Relaxed structures from a DFT study of interstitial H near the interface of SiO2 on 4H-SiC(11-20)

They can include metastable forms and reference structures, such as a clean host or a free molecule. Learned potentials proposed many of the starting structures, and made any amorphous part.

A periodic cell (C80H5O57Si106, charge +1), relaxed in r2SCAN:
248
Lattice="10.6618 0 0 0 10.0772 0 0.455 0.5969 26.1351" pbc="T T T"
C 8.101 2.121 0.515
Si 2.8 0.163 0.616
C 2.818 2.085 0.585
C 6.415 9.526 0.605
Si 8.116 0.218 0.703
Si 4.568 5.194 0.711
C 4.549 7.084 0.654
C 10.046 7.228 0.734
Si 6.34 7.631 0.653
Si 1.015 2.641 0.766
Si 6.327 2.731 0.761
C 0.93 4.537 0.773
C 6.333 4.602 0.808
Si 9.918 5.359 0.776
C 1.083 9.52 0.751
Si 1.171 7.676 0.882
Si 9.018 2.737 2.129
Si 0.123 0.178 2.218
Si 5.445 0.157 2.153
Si 3.695 2.676 2.18
C 3.682 4.559 2.235
C 7.267 7.115 2.214
Si 3.716 7.719 2.244
Si 9.043 7.778 2.225
C 3.672 9.623 2.191
C 9.011 9.665 2.222
C 5.459 2.045 2.253
C 0.116 2.062 2.26
C 9.024 4.627 2.262
Si 1.909 5.169 2.281
Si 7.246 5.231 2.299
C 1.98 7.04 2.367
Si 2.799 0.174 3.742
C 2.793 2.066 3.739
C 8.132 2.095 3.717
C 6.355 9.623 3.719
Si 8.126 0.202 3.75
Si 1.011 2.687 3.789
Si 6.35 2.689 3.775
C 1.015 4.568 3.815
C 6.347 4.579 3.808
Si 4.576 5.206 3.775
Si 9.908 5.22 3.798
C 4.609 7.106 3.772
C 9.913 7.121 3.779
Si 1.034 7.726 3.817
Si 6.377 7.739 3.756
C 1.026 9.616 3.761
Si 0.133 0.174 5.302
Si 5.463 0.173 5.277
C 0.128 2.065 5.326
C 5.463 2.066 5.313
Si 3.684 2.689 5.288
Si 9.017 2.7 5.285
C 3.687 4.579 5.316
C 9.018 4.586 5.328
Si 1.913 5.209 5.332
Si 7.242 5.214 5.327
C 1.921 7.105 5.346
C 7.252 7.111 5.306
Si 3.698 7.73 5.302
Si 9.023 7.74 5.308
C 3.688 9.619 5.291
C 9.013 9.631 5.296
Si 2.799 0.173 6.832
Si 8.128 0.178 6.833
C 2.796 2.067 6.837
C 8.127 2.072 6.836
Si 6.35 2.692 6.847
Si 4.579 5.211 6.848
C 4.584 7.106 6.842
Si 6.359 7.733 6.836
C 6.351 9.621 6.83
Si 1.019 2.692 6.859
C 1.023 4.58 6.872
C 6.354 4.581 6.865
Si 9.911 5.216 6.854
C 9.914 7.112 6.851
Si 1.028 7.733 6.863
C 1.021 9.621 6.85
C 5.46 2.068 8.395
C 10.79 2.071 8.411
Si 3.682 2.69 8.374
Si 9.015 2.696 8.378
C 3.691 4.578 8.394
C 9.023 4.584 8.393
Si 1.916 5.213 8.4
Si 7.248 5.214 8.388
C 1.92 7.108 8.401
C 7.251 7.109 8.38
Si 3.695 7.73 8.371
Si 9.025 7.735 8.381
C 3.685 9.618 8.38
C 9.015 9.624 8.381
Si 5.462 10.25 8.37
Si 10.792 10.254 8.386
C 2.788 2.062 9.916
C 8.123 2.07 9.926
Si 6.347 2.692 9.928
C 1.032 4.582 9.95
C 6.362 4.58 9.937
Si 4.586 5.209 9.922
Si 9.919 5.215 9.916
C 4.592 7.102 9.904
C 9.923 7.109 9.922
Si 1.033 7.735 9.928
Si 6.367 7.732 9.908
C 1.014 9.627 9.937
C 6.348 9.622 9.92
Si 2.791 10.246 9.915
Si 8.126 10.251 9.913
Si 1.015 2.695 9.95
Si 3.667 2.684 11.44
C 7.283 7.109 11.445
Si 3.704 7.717 11.427
Si 5.444 10.251 11.45
C 5.441 2.069 11.483
C 10.78 2.085 11.527
Si 9.009 2.697 11.455
C 3.698 4.564 11.472
C 9.041 4.584 11.46
Si 1.931 5.216 11.479
Si 7.265 5.214 11.455
C 1.93 7.109 11.467
Si 9.054 7.741 11.455
C 3.678 9.608 11.464
C 9.01 9.627 11.458
Si 10.786 10.261 11.476
C 4.651 7.04 12.906
C 2.748 2.038 12.952
C 8.079 2.051 12.993
Si 6.338 2.696 13.008
C 6.383 4.575 13.026
Si 4.607 5.169 12.993
Si 9.958 5.241 12.967
C 9.956 7.121 13.008
Si 1.075 7.749 13.014
Si 6.388 7.74 12.95
C 1 9.627 13.022
C 6.31 9.63 12.989
Si 2.767 10.227 12.998
Si 8.09 10.227 12.986
Si 1.014 2.729 13.081
C 1.089 4.625 13.064
Si 8.966 2.751 14.424
Si 3.858 7.674 14.406
Si 3.564 2.604 14.467
C 9.043 4.622 14.48
Si 7.304 5.318 14.482
C 2.076 7.208 14.545
C 7.263 7.168 14.508
Si 9.026 7.709 14.531
C 3.722 9.517 14.494
C 8.986 9.563 14.477
Si 10.697 10.216 14.524
C 5.372 2.024 14.557
C 10.688 2.037 14.61
C 3.74 4.503 14.612
Si 1.976 5.337 14.614
Si 5.452 10.189 14.571
H 8.496 9.931 15.385
H 2.916 2.114 15.704
O 4.77 7.231 15.742
O 0.956 5.042 15.846
O 3.072 9.473 15.824
O 6.194 9.467 15.849
O 5.639 2.695 15.893
O 6.471 4.992 15.874
Si 10.012 5.324 15.927
O 9.706 6.932 15.857
O 0.569 9.473 15.877
O 8.35 2.399 15.958
O 10.92 2.425 16.03
Si 4.966 4.436 16.005
Si 6.304 7.817 15.989
Si 1.786 8.407 15.98
H 6.614 2.642 16.111
Si 9.614 2.828 16.971
O 9.557 4.446 17.227
O 6.944 7.471 17.436
O 1.659 7.589 17.352
O 4.355 4.603 17.452
O 9.546 2.069 18.35
Si 7.168 8.109 18.933
Si 4.551 4.258 19.031
Si 1.736 7.775 18.957
O 8.612 8.857 18.974
O 5.861 9.047 19.139
O 3.317 8.021 19.205
O 3.963 2.8 19.279
O 6.128 4.26 19.347
O 0.635 8.9 19.351
O 3.715 10.421 19.603
O 1.409 6.45 19.833
O 3.768 5.321 19.921
Si 4.41 9.012 19.855
Si 9.283 2.094 19.95
Si 9.841 9.188 20.007
Si 3.282 1.719 20.249
O 1.692 1.964 20.247
O 7.735 2.404 20.24
O 7.19 7.06 20.151
O 9.704 0.645 20.461
O 10.162 3.2 20.721
Si 6.856 3.675 20.684
Si 2.468 5.692 20.812
Si 0.983 2.96 21.309
O 7.727 4.85 21.339
O 1.756 4.375 21.392
O 9.725 8.378 21.387
O 4.596 8.637 21.41
Si 7.17 6.338 21.605
O 3.704 1.755 21.802
O 5.744 3.268 21.755
O 3.011 6.609 22.032
O 5.65 6.347 22.168
Si 4.407 7.363 22.394
Si 4.979 2.195 22.676
O 8.109 6.993 22.741
O 1.001 2.289 22.788
Si 8.989 8.345 22.822
O 5.91 0.927 22.966
O 7.995 9.578 23.117
Si 7.197 0.663 23.913
O 8.079 2.029 23.918
O 4.414 7.897 23.91
O 4.519 2.877 24.049
O 10.039 3.776 24.041
O 10.136 8.276 23.965
Si 0.853 3.13 24.164
O 2.22 4.018 24.333
O 7.588 4.564 24.428
Si 8.642 3.307 24.74
Si 3.631 3.667 25.125
Si 3.961 8.356 25.38
Si 10.303 8.983 25.402
O 6.475 10.472 25.369
O 4.316 5.095 25.525
Si 7.765 5.798 25.498
O 7.447 7.422 25.458
O 0.968 9.959 25.524
O 3.872 9.995 25.478
O 9.148 10.117 25.517
O 0.753 2.454 25.636
H 6.011 2.884 25.735
O 9.375 5.653 25.675
O 2.473 7.746 25.7
H 1.912 5.531 26.038

A periodic cell (C80H5O57Si106, charge -1), relaxed in r2SCAN:
248
Lattice="10.6618 0 0 0 10.0772 0 0.455 0.5969 26.1351" pbc="T T T"
C 8.11 2.119 0.514
Si 2.812 0.169 0.622
C 2.835 2.09 0.576
C 6.427 9.527 0.608
Si 8.128 0.217 0.705
Si 4.58 5.202 0.721
C 4.564 7.09 0.657
C 10.063 7.226 0.724
Si 6.355 7.632 0.657
C 1.095 9.519 0.747
Si 1.029 2.638 0.759
Si 6.337 2.73 0.762
C 0.941 4.535 0.77
C 6.344 4.603 0.808
Si 9.929 5.357 0.776
Si 1.188 7.674 0.875
Si 9.031 2.729 2.129
Si 0.136 0.17 2.217
Si 5.459 0.151 2.158
C 5.472 2.038 2.247
Si 3.708 2.671 2.181
C 3.696 4.554 2.236
C 7.284 7.108 2.21
Si 3.731 7.715 2.248
Si 9.061 7.771 2.224
C 3.685 9.62 2.191
C 9.025 9.658 2.218
C 0.131 2.055 2.25
C 9.038 4.62 2.258
Si 1.922 5.163 2.283
Si 7.26 5.224 2.3
C 1.994 7.033 2.359
Si 2.814 0.162 3.747
C 2.806 2.054 3.732
C 8.147 2.082 3.709
C 6.371 9.61 3.714
Si 8.142 0.188 3.753
Si 1.025 2.674 3.789
Si 6.364 2.676 3.774
C 1.03 4.556 3.81
C 6.363 4.567 3.802
Si 4.591 5.194 3.781
Si 9.923 5.206 3.8
C 4.625 7.094 3.768
C 9.93 7.108 3.771
Si 1.05 7.713 3.818
Si 6.394 7.726 3.759
C 1.041 9.603 3.754
Si 0.149 0.155 5.305
Si 5.48 0.154 5.28
C 0.144 2.046 5.316
C 5.479 2.047 5.298
Si 3.7 2.671 5.29
Si 9.032 2.68 5.287
C 3.703 4.561 5.313
C 9.034 4.568 5.321
Si 1.928 5.19 5.337
Si 7.257 5.196 5.33
C 1.938 7.086 5.338
C 7.269 7.092 5.298
Si 3.716 7.712 5.308
Si 9.04 7.721 5.311
C 3.704 9.601 5.285
C 9.03 9.612 5.288
C 2.813 2.044 6.827
C 8.144 2.048 6.824
Si 6.366 2.667 6.842
C 4.602 7.082 6.836
C 9.932 7.087 6.842
Si 6.377 7.709 6.84
C 1.038 9.597 6.841
C 6.37 9.596 6.817
Si 2.817 10.226 6.839
Si 8.146 10.231 6.836
Si 1.036 2.667 6.862
C 1.04 4.556 6.866
C 6.37 4.557 6.854
Si 4.595 5.186 6.858
Si 9.927 5.19 6.86
Si 1.047 7.708 6.868
C 0.148 2.041 8.398
C 5.479 2.037 8.363
Si 3.701 2.659 8.379
Si 9.034 2.664 8.382
C 3.707 4.549 8.391
C 9.039 4.553 8.384
Si 1.933 5.181 8.409
Si 7.262 5.183 8.393
C 1.937 7.078 8.394
C 7.269 7.078 8.368
Si 3.714 7.7 8.38
Si 9.043 7.704 8.385
C 3.704 9.589 8.372
C 9.035 9.592 8.368
Si 0.15 10.224 8.391
Si 5.481 10.22 8.372
C 2.808 2.03 9.904
C 8.144 2.033 9.908
Si 6.363 2.654 9.914
C 1.047 4.547 9.943
C 6.377 4.543 9.918
Si 4.601 5.171 9.942
Si 9.933 5.175 9.927
C 4.607 7.067 9.898
C 9.941 7.071 9.913
Si 1.05 7.7 9.936
Si 6.385 7.695 9.914
C 1.036 9.591 9.925
C 6.367 9.582 9.901
Si 2.815 10.215 9.927
Si 8.143 10.215 9.914
Si 1.037 2.658 9.956
C 5.475 2.031 11.418
C 7.299 7.053 11.43
Si 3.722 7.682 11.438
C 9.034 9.581 11.44
C 10.804 2.046 11.511
Si 3.7 2.639 11.452
Si 9.025 2.647 11.463
C 3.712 4.527 11.478
C 9.049 4.536 11.452
Si 1.947 5.174 11.491
Si 7.265 5.157 11.466
C 1.944 7.07 11.462
Si 9.065 7.695 11.458
C 3.699 9.573 11.461
Si 5.47 10.22 11.452
Si 10.807 10.225 11.476
C 4.661 6.992 12.9
Si 6.403 7.681 12.947
C 2.785 2.022 12.954
C 8.103 1.994 12.974
Si 6.323 2.603 13.033
C 6.384 4.511 13
Si 4.612 5.112 13.045
Si 9.955 5.184 12.979
C 9.966 7.07 13.002
Si 1.088 7.709 13.021
C 6.344 9.549 12.957
C 1.021 9.588 13.008
Si 2.796 10.22 13.015
Si 8.1 10.175 12.976
Si 1.062 2.686 13.079
C 1.09 4.585 13.058
C 5.426 1.923 14.423
Si 8.967 2.674 14.44
Si 3.869 7.649 14.395
Si 3.715 2.538 14.507
C 9.029 4.557 14.484
Si 7.254 5.213 14.506
C 7.267 7.084 14.504
C 2.083 7.166 14.544
Si 9.021 7.648 14.526
C 3.744 9.48 14.488
C 9.003 9.504 14.461
Si 5.48 10.223 14.526
Si 10.71 10.178 14.507
C 10.725 1.996 14.582
Si 2.001 5.28 14.615
C 3.732 4.474 14.66
H 8.501 9.889 15.357
H 2.904 2.007 15.618
O 4.78 7.219 15.719
O 6.392 4.848 15.843
O 0.954 5.018 15.835
O 3.095 9.419 15.83
O 6.223 9.428 15.797
Si 10.009 5.267 15.915
O 9.702 6.878 15.858
Si 6.306 7.798 15.948
O 0.585 9.441 15.862
O 8.464 2.282 15.977
O 0.354 2.388 15.989
Si 1.801 8.373 15.969
Si 4.857 4.425 16.208
H 5.526 2.352 16.33
Si 9.705 2.76 16.935
O 5.01 2.953 16.907
O 9.602 4.378 17.226
O 6.937 7.458 17.419
O 1.63 7.604 17.379
O 4.252 5.185 17.529
O 9.739 2.027 18.345
Si 7.124 8.135 18.887
Si 4.467 4.562 19.005
Si 1.657 7.911 18.959
O 8.537 8.94 18.956
O 5.81 9.048 19.1
O 3.178 8.345 19.236
O 3.756 3.163 19.341
O 0.524 9.017 19.308
O 6.038 4.447 19.366
O 3.968 0.627 19.628
Si 9.295 2.164 19.887
O 1.375 6.621 19.912
Si 4.395 9.182 19.851
O 7.749 2.574 20.019
O 3.785 5.605 20.029
Si 9.746 9.279 19.993
O 7.187 7.134 20.149
Si 3.301 1.929 20.235
O 1.684 1.983 20.265
O 9.568 0.715 20.512
Si 6.845 3.773 20.587
O 10.154 3.252 20.717
Si 2.431 5.835 20.865
Si 0.981 3.028 21.285
O 7.714 4.915 21.315
O 1.738 4.462 21.363
O 9.679 8.44 21.369
O 4.554 8.728 21.401
Si 7.147 6.396 21.582
O 5.847 3.252 21.723
O 3.678 1.944 21.814
O 2.95 6.718 22.135
O 5.626 6.428 22.153
Si 4.386 7.449 22.382
Si 5.002 2.268 22.655
O 8.091 7.023 22.739
O 1.001 2.35 22.768
Si 8.965 8.377 22.808
O 5.864 0.954 22.984
O 7.961 9.595 23.133
Si 7.162 0.684 23.911
O 8.065 2.038 23.921
O 4.461 7.965 23.91
O 10.125 8.301 23.946
O 4.582 2.965 24.041
O 10.04 3.787 24.056
Si 0.862 3.153 24.156
O 2.235 4.034 24.333
O 7.594 4.571 24.429
Si 8.641 3.309 24.741
Si 3.649 3.69 25.12
Si 3.984 8.373 25.381
Si 10.312 8.986 25.392
O 6.474 10.484 25.38
O 4.313 5.122 25.536
Si 7.773 5.802 25.498
O 7.456 7.426 25.459
O 0.983 9.957 25.516
O 3.885 10.01 25.484
O 9.164 10.123 25.519
O 0.774 2.457 25.622
H 6.025 2.891 25.733
O 9.382 5.661 25.675
O 2.496 7.754 25.692
H 1.925 5.532 26.037

A periodic cell (C80H5O57Si106, net moment 1 μB), relaxed in r2SCAN:
248
Lattice="10.6618 0 0 0 10.0772 0 0.455 0.5969 26.1351" pbc="T T T"
C 8.107 2.12 0.511
Si 2.809 0.17 0.619
C 2.831 2.09 0.576
C 6.423 9.527 0.602
Si 8.125 0.218 0.699
Si 4.577 5.201 0.715
C 4.561 7.089 0.655
C 10.06 7.227 0.723
Si 6.352 7.632 0.652
C 1.093 9.519 0.745
Si 1.026 2.639 0.757
Si 6.335 2.731 0.759
C 0.939 4.536 0.768
C 6.341 4.603 0.805
Si 9.927 5.357 0.772
Si 1.185 7.674 0.873
Si 9.029 2.73 2.124
Si 0.133 0.172 2.214
Si 5.456 0.152 2.152
C 5.47 2.04 2.247
Si 3.706 2.672 2.177
C 3.693 4.555 2.234
C 7.281 7.11 2.209
Si 3.727 7.716 2.244
Si 9.057 7.772 2.219
C 3.682 9.621 2.189
C 9.021 9.659 2.215
C 0.128 2.056 2.251
C 9.035 4.621 2.256
Si 1.919 5.164 2.279
Si 7.257 5.225 2.296
C 1.991 7.034 2.358
Si 2.811 0.164 3.742
Si 8.138 0.19 3.747
C 2.804 2.056 3.732
C 8.145 2.084 3.709
C 6.367 9.612 3.713
Si 1.023 2.676 3.785
Si 6.362 2.678 3.77
C 1.027 4.558 3.809
C 6.36 4.568 3.801
Si 4.588 5.196 3.776
Si 9.921 5.208 3.795
C 4.622 7.096 3.767
C 9.926 7.11 3.77
Si 1.047 7.715 3.813
Si 6.391 7.728 3.754
C 1.038 9.605 3.754
Si 0.146 0.158 5.3
Si 5.477 0.157 5.274
C 0.142 2.049 5.317
C 5.476 2.05 5.301
Si 3.698 2.673 5.286
Si 9.03 2.683 5.281
C 3.7 4.563 5.312
C 9.032 4.57 5.321
Si 1.926 5.193 5.332
Si 7.255 5.198 5.325
C 1.934 7.089 5.338
C 7.266 7.094 5.298
Si 3.712 7.714 5.303
Si 9.037 7.724 5.305
C 3.701 9.603 5.285
C 9.027 9.615 5.288
Si 8.143 0.156 6.83
C 2.811 2.047 6.83
C 8.142 2.051 6.826
Si 6.364 2.671 6.839
C 4.599 7.085 6.836
C 9.929 7.09 6.843
Si 6.374 7.711 6.834
C 1.036 9.6 6.842
C 6.367 9.599 6.819
Si 2.814 10.229 6.832
Si 1.034 2.671 6.857
C 1.038 4.559 6.866
C 6.368 4.56 6.855
Si 4.593 5.189 6.852
Si 9.925 5.194 6.853
Si 1.044 7.711 6.862
C 0.146 2.045 8.4
C 5.477 2.04 8.371
Si 3.698 2.663 8.375
Si 9.033 2.668 8.375
C 3.706 4.552 8.392
C 9.038 4.556 8.385
Si 1.931 5.185 8.402
Si 7.261 5.187 8.386
C 1.934 7.082 8.395
C 7.266 7.081 8.37
Si 3.711 7.703 8.374
Si 9.041 7.707 8.379
C 3.701 9.592 8.373
C 9.032 9.596 8.37
Si 0.147 10.228 8.385
Si 5.478 10.222 8.365
C 2.807 2.032 9.91
C 8.144 2.037 9.913
Si 1.035 2.663 9.95
Si 6.366 2.659 9.907
C 6.376 4.547 9.922
C 1.047 4.551 9.944
Si 4.599 5.176 9.934
Si 9.933 5.181 9.919
C 4.605 7.071 9.9
C 9.938 7.076 9.914
Si 1.048 7.703 9.93
Si 6.382 7.697 9.907
C 1.032 9.595 9.927
C 6.366 9.586 9.903
Si 2.81 10.217 9.919
Si 8.143 10.219 9.908
C 5.467 2.03 11.428
Si 3.689 2.646 11.45
C 7.298 7.061 11.433
Si 3.718 7.683 11.432
C 9.03 9.587 11.444
Si 5.464 10.212 11.44
C 10.807 2.05 11.516
Si 9.033 2.656 11.455
C 3.71 4.529 11.48
C 9.051 4.544 11.453
Si 1.943 5.179 11.486
Si 7.271 5.169 11.454
C 1.942 7.074 11.464
Si 9.067 7.7 11.454
C 3.695 9.575 11.462
Si 10.806 10.228 11.472
C 4.659 6.995 12.903
Si 6.401 7.678 12.946
C 2.789 2.022 12.967
C 8.105 2.003 12.977
Si 6.357 2.642 12.974
C 6.387 4.525 13.003
Si 4.608 5.119 13.034
Si 9.958 5.194 12.975
C 9.965 7.077 13.004
Si 1.086 7.713 13.018
C 1.018 9.592 13.01
C 6.338 9.556 12.959
Si 2.789 10.214 13.007
Si 8.104 10.179 12.975
Si 1.053 2.692 13.081
C 1.092 4.59 13.061
C 5.372 1.9 14.343
Si 8.975 2.69 14.435
Si 3.864 7.639 14.399
Si 3.652 2.57 14.534
C 9.034 4.568 14.482
Si 7.27 5.228 14.502
C 7.265 7.094 14.51
C 2.08 7.171 14.548
Si 9.025 7.654 14.529
C 3.735 9.477 14.488
C 9 9.512 14.464
Si 5.476 10.154 14.53
Si 10.709 10.181 14.509
C 10.718 2 14.587
Si 1.988 5.292 14.618
C 3.73 4.482 14.665
H 8.507 9.895 15.365
H 2.879 2.013 15.654
O 4.783 7.217 15.726
O 6.41 4.83 15.837
O 0.952 5.017 15.842
O 3.094 9.426 15.825
O 6.222 9.435 15.816
Si 10.007 5.275 15.923
O 9.702 6.886 15.86
O 0.585 9.448 15.863
O 8.427 2.305 15.965
O 0.325 2.391 15.998
Si 6.311 7.791 15.967
Si 1.797 8.377 15.977
Si 4.867 4.444 16.191
H 5.921 2.513 16.622
O 5.042 2.891 16.744
Si 9.675 2.767 16.944
O 9.58 4.385 17.224
O 6.941 7.455 17.427
O 1.632 7.599 17.376
O 4.255 5.131 17.529
O 9.689 2.023 18.341
Si 7.132 8.133 18.904
Si 4.468 4.528 19.022
Si 1.67 7.892 18.965
O 8.55 8.926 18.956
O 5.819 9.054 19.096
O 3.203 8.297 19.22
O 3.775 3.109 19.291
O 6.045 4.403 19.343
O 0.541 9.001 19.313
O 3.933 0.591 19.612
Si 4.398 9.16 19.85
Si 9.286 2.149 19.901
O 1.382 6.596 19.903
O 7.737 2.544 20.046
O 3.783 5.562 20.037
Si 9.761 9.262 20
Si 3.293 1.904 20.224
O 7.178 7.125 20.153
O 1.679 1.985 20.253
O 9.586 0.701 20.508
Si 6.842 3.759 20.598
O 10.15 3.243 20.712
Si 2.429 5.817 20.874
Si 0.976 3.016 21.289
O 7.713 4.909 21.305
O 1.734 4.448 21.368
O 9.683 8.422 21.37
O 4.56 8.713 21.397
Si 7.146 6.387 21.591
O 5.824 3.266 21.724
O 3.681 1.931 21.796
O 2.952 6.71 22.129
O 5.624 6.414 22.155
Si 4.388 7.44 22.387
Si 4.995 2.262 22.654
O 8.092 7.016 22.742
O 0.998 2.337 22.768
Si 8.966 8.371 22.812
O 5.869 0.954 22.97
O 7.963 9.592 23.123
Si 7.164 0.682 23.905
O 8.064 2.037 23.915
O 4.459 7.963 23.91
O 10.126 8.298 23.946
O 4.568 2.95 24.038
O 10.038 3.784 24.049
Si 0.858 3.148 24.156
O 2.23 4.029 24.33
O 7.591 4.57 24.425
Si 8.639 3.309 24.736
Si 3.644 3.687 25.118
Si 3.98 8.374 25.381
Si 10.31 8.986 25.391
O 6.472 10.482 25.372
O 4.312 5.118 25.532
Si 7.771 5.801 25.495
O 7.454 7.425 25.456
O 0.98 9.957 25.515
O 3.883 10.011 25.482
O 9.16 10.123 25.515
O 0.768 2.457 25.623
H 6.02 2.889 25.732
O 9.38 5.658 25.672
O 2.493 7.753 25.691
H 1.922 5.532 26.035

A periodic cell (C80H5O57Si106, charge -1), relaxed in r2SCAN:
248
Lattice="10.6618 0 0 0 10.0772 0 0.455 0.5969 26.1351" pbc="T T T"
C 8.111 2.12 0.524
Si 2.811 0.152 0.622
C 2.815 2.076 0.602
C 4.55 7.075 0.645
C 6.425 9.523 0.612
Si 8.126 0.216 0.716
Si 4.575 5.184 0.715
C 10.05 7.228 0.741
Si 6.343 7.627 0.657
Si 1.014 2.632 0.765
Si 6.337 2.729 0.768
C 0.935 4.531 0.773
C 6.343 4.601 0.812
Si 9.925 5.358 0.784
C 1.093 9.518 0.764
Si 1.173 7.673 0.9
Si 9.023 2.735 2.141
Si 0.13 0.176 2.229
Si 5.454 0.154 2.163
Si 3.698 2.67 2.19
C 3.688 4.555 2.235
C 7.27 7.113 2.217
Si 3.723 7.713 2.247
Si 9.047 7.776 2.236
C 3.683 9.617 2.193
C 9.018 9.663 2.23
C 5.465 2.043 2.255
C 0.119 2.059 2.258
C 9.031 4.627 2.266
Si 1.915 5.164 2.287
Si 7.252 5.229 2.307
C 1.986 7.035 2.374
C 2.798 2.063 3.739
C 8.136 2.094 3.719
C 6.362 9.621 3.725
Si 2.808 0.17 3.75
Si 8.133 0.2 3.763
Si 1.016 2.684 3.792
Si 6.354 2.687 3.785
C 1.021 4.566 3.814
C 6.354 4.577 3.809
Si 4.582 5.203 3.782
Si 9.914 5.218 3.807
C 4.616 7.103 3.771
C 9.918 7.12 3.783
Si 1.041 7.723 3.829
Si 6.383 7.737 3.768
C 1.033 9.613 3.764
Si 0.14 0.173 5.313
Si 5.471 0.172 5.292
C 0.133 2.064 5.316
C 5.469 2.066 5.314
Si 3.69 2.688 5.295
Si 9.021 2.699 5.295
C 3.693 4.579 5.314
C 9.024 4.586 5.328
Si 1.918 5.208 5.341
Si 7.247 5.214 5.338
C 1.927 7.104 5.348
C 7.257 7.111 5.31
Si 3.705 7.729 5.313
Si 9.029 7.74 5.323
C 3.695 9.617 5.291
C 9.019 9.631 5.301
Si 2.806 0.173 6.843
C 2.802 2.068 6.828
C 8.132 2.074 6.835
C 4.59 7.107 6.843
C 1.028 9.62 6.848
C 6.358 9.623 6.836
Si 8.135 0.18 6.85
Si 1.023 2.692 6.857
Si 6.356 2.693 6.861
C 1.028 4.581 6.869
C 6.359 4.583 6.863
Si 4.584 5.212 6.858
Si 9.915 5.216 6.866
C 9.919 7.113 6.855
Si 1.035 7.733 6.876
Si 6.365 7.735 6.854
C 5.468 2.072 8.395
C 10.795 2.071 8.383
Si 3.69 2.691 8.376
Si 9.02 2.696 8.393
C 3.695 4.581 8.387
C 9.026 4.586 8.389
Si 1.92 5.213 8.412
Si 7.251 5.217 8.401
C 1.924 7.109 8.402
C 7.254 7.114 8.388
Si 3.701 7.731 8.387
Si 9.03 7.738 8.401
C 3.693 9.619 8.378
C 9.02 9.627 8.386
Si 5.469 10.255 8.394
Si 10.799 10.255 8.396
C 2.797 2.065 9.892
C 8.129 2.075 9.924
Si 1.017 2.693 9.932
C 1.032 4.583 9.944
C 6.365 4.589 9.928
Si 4.589 5.214 9.933
Si 9.917 5.213 9.932
C 4.596 7.107 9.908
C 9.923 7.112 9.929
Si 1.035 7.734 9.944
Si 6.37 7.742 9.935
C 1.022 9.624 9.93
C 6.352 9.629 9.934
Si 2.801 10.249 9.928
Si 8.131 10.259 9.938
Si 6.358 2.696 9.951
Si 3.696 2.689 11.423
Si 3.707 7.721 11.445
C 5.465 2.084 11.488
C 10.779 2.082 11.454
Si 8.994 2.691 11.496
C 3.698 4.574 11.457
C 9.032 4.586 11.45
Si 1.931 5.212 11.497
Si 7.255 5.221 11.468
C 1.933 7.104 11.467
C 7.275 7.128 11.467
Si 9.052 7.749 11.483
C 3.691 9.607 11.462
C 9.01 9.634 11.471
Si 5.455 10.273 11.49
Si 10.788 10.264 11.479
C 2.761 2.03 12.868
C 4.641 7.053 12.924
C 8.097 2.077 13.04
Si 1.031 2.708 12.987
C 6.361 4.589 12.992
Si 4.579 5.168 13.02
Si 9.952 5.225 12.974
C 9.953 7.112 13.015
Si 1.072 7.741 13.024
Si 6.375 7.767 12.996
C 1.012 9.609 13.005
C 6.303 9.677 13.047
Si 2.773 10.24 12.997
Si 8.095 10.269 13.026
Si 6.336 2.704 13.095
C 1.081 4.617 13.069
C 10.816 1.973 14.425
Si 3.514 2.601 14.419
C 9.032 4.611 14.44
Si 3.86 7.707 14.429
Si 9.149 2.728 14.549
Si 7.292 5.268 14.463
C 7.242 7.141 14.542
C 9.001 9.54 14.485
C 3.739 9.569 14.518
Si 10.715 10.216 14.516
C 3.69 4.485 14.594
C 2.074 7.215 14.553
Si 9.02 7.683 14.561
C 5.331 2.2 14.688
Si 1.95 5.319 14.676
Si 5.455 10.349 14.669
H 8.527 9.931 15.393
H 2.741 2.108 15.583
O 10.633 2.74 15.647
O 8.22 2.225 15.815
Si 5.083 3.914 15.804
O 6.465 4.753 15.782
O 4.757 7.283 15.768
O 3.05 9.5 15.834
O 0.906 5.108 15.929
Si 9.93 5.235 15.929
O 9.67 6.885 15.875
O 0.549 9.461 15.887
O 6.201 9.5 15.89
Si 6.287 7.846 15.993
Si 1.777 8.418 15.966
Si 8.471 2.989 17.226
O 9.137 4.492 17.165
O 4.48 4.073 17.308
O 1.683 7.617 17.357
O 6.913 7.488 17.463
O 6.93 2.964 17.792
H 6.657 2.071 18.022
O 9.336 2.169 18.33
Si 4.573 4.09 18.916
Si 1.734 7.793 18.947
Si 7.162 8.141 18.933
O 8.605 8.898 18.972
O 3.34 7.92 19.24
O 5.847 9.087 19.165
O 0.657 8.953 19.336
O 4.295 2.583 19.406
O 5.974 4.513 19.608
O 3.447 5.048 19.562
O 3.55 10.305 19.696
O 1.335 6.504 19.85
Si 9.204 2.148 19.93
Si 4.391 8.965 19.87
Si 9.855 9.247 19.971
O 1.784 2.097 20.218
O 7.218 7.129 20.191
Si 3.333 1.673 20.301
O 9.699 0.703 20.416
O 7.676 2.454 20.384
O 10.151 3.213 20.691
Si 2.431 5.63 20.671
Si 6.797 3.749 20.784
Si 0.967 3.001 21.28
O 1.666 4.442 21.44
O 7.771 4.878 21.39
O 9.77 8.454 21.372
O 4.636 8.61 21.426
Si 7.238 6.374 21.621
O 3.723 1.695 21.865
O 5.744 3.323 21.919
O 3.157 6.478 21.854
O 5.746 6.37 22.25
Si 4.443 7.313 22.367
Si 4.989 2.171 22.729
O 8.205 7.012 22.746
O 0.994 2.301 22.759
Si 9.052 8.38 22.806
O 5.943 0.909 22.978
O 8.038 9.588 23.131
Si 7.228 0.661 23.923
O 8.104 2.029 23.936
O 4.324 7.84 23.889
O 10.193 8.308 23.958
O 4.503 2.779 24.129
Si 0.867 3.13 24.144
O 10.054 3.787 24.051
O 2.239 4.01 24.33
O 7.601 4.563 24.437
Si 8.66 3.311 24.75
Si 3.631 3.645 25.148
Si 3.946 8.334 25.369
Si 10.321 8.987 25.41
O 6.491 10.469 25.374
O 4.33 5.073 25.529
Si 7.773 5.799 25.503
O 7.451 7.422 25.459
O 0.982 9.963 25.537
O 3.87 9.975 25.477
O 9.16 10.116 25.529
O 0.768 2.451 25.62
H 6.03 2.886 25.737
O 9.383 5.66 25.68
O 2.46 7.736 25.714
H 1.915 5.524 26.037
